formula & space group & case & functional & remark & result \\
\hline
Ti4AuIn3 & P4/mmm & Al substituting for In (site 2 of 2), 1 in 12 & r²SCAN & - & D(E) averaged from about 0.4 eV below to about 0.4 eV above E$_{F}$ 0.856 states/eV per atom \\
VZrS$_{2}$Se$_{2}$ & P$\bar{3}$m1, #164 & substitutional arsenic on the selenium site ($\mathrm{As_{Se}}$), 12.5% As-doped & rev-vdW-DF2 & - & D(E) averaged from about 0.4 eV below to about 0.4 eV above E$_{F}$ 0.457 states/eV per atom; spin polarization near the Fermi level 34.27 %; total spin moment per cell 2.939 Bohr magnetons; maximum site-projected spin moment 1.007 Bohr magnetons \\
Y$_{5}$Ni$_{2}$As & Fmmm, #69 & - & HSE & - & D(E) averaged from about 0.4 eV below to about 0.4 eV above E$_{F}$ 0.638 states/eV per atom \\
Ta4NbCN4 & P3m1 & Mo substituting for Nb, 1 in 4 & r²SCAN & - & D(E) averaged from about 0.4 eV below to about 0.4 eV above E$_{F}$ 0.275 states/eV per atom \\
Ga2Al3N4P & R3m & C substituting for N (site 3 of 4), 1 in 12 & HISS & - & D(E) averaged from about 0.4 eV below to about 0.4 eV above E$_{F}$ 0.034 states/eV per atom \\
Hf$_{5}$Zr$_{2}$N$_{2}$ & C2/m, #12 & substitutional boron on the nitrogen site ($\mathrm{B_{N}}$), 1 out of 8 & HSE & - & D(E) averaged from about 0.4 eV below to about 0.4 eV above E$_{F}$ 0.646 states/eV per atom \\
Ti4BiN2S & P-6m2 & neutral Ti-on-Bi antisite, 32-atom cell & LAK & - & D(E) averaged from about 0.4 eV below to about 0.4 eV above E$_{F}$ 0.520 states/eV per atom \\
MoReSn$_{2}$S$_{8}$ & P$\bar{6}$m2, #187 & substitutional bismuth on the molybdenum site ($\mathrm{Bi_{Mo}}$), 1 out of 4 & r2SCAN+D3(BJ) & doubtful: the cells may differ in a second way, such as a distortion that only some of them made, so their differences needn't come from the stated change & D(E) averaged from about 0.4 eV below to about 0.4 eV above E$_{F}$ 0.208 states/eV per atom \\